formula, theory, remark, log10 of the forward rate constant in s⁻¹ (200 °C), log10 of the forward rate constant in s⁻¹ (300 °C), log10 of the forward rate constant in s⁻¹ (400 °C), "log10 of the backward rate constant in s⁻¹ (300 °C, per site at unit coverages)"
COOH* dissociation to CO2* + H* on the NiAl(110) surface exposing both Al and Ni, harmonic transition-state theory on rev-vdW-DF2, this method missed its lab check on barriers, 4.5, 5.9, 6.9, 1.5
Al(CH3CH(CH2)CH3)(CH2CHCH2)* → Al(CH2CHCH2)* + CH3CH(CH2)CH3* on IrAl(110) (mixed Al/Ir termination), harmonic transition-state theory on rev-vdW-DF2, this method missed its lab check on barriers, 2.9, 4.6, 5.7, 7.9